| Crystal | System | Theory | Remark | O 1s XPS binding energy referred to the vacuum level of the surface before adsorption and calibrated to a single measured peak [eV] | O 1s binding energy shift relative to the substrate peak [eV] |
|---|---|---|---|---|---|
| α-cristobalite SiO2(101) surface with 4.9 single silanol groups per nm² | O atom (in a molecule with no bond to the surface; bonded to P; accepting 2 H bonds from O) of intact adsorbed BuPO3H2, adsorbed at an areal density of 0.61/nm² | HSE06 ΔSCF on r²SCAN+rVV10 geometries | its lab check passed, but had no case like this | 536.88 | -1.07 |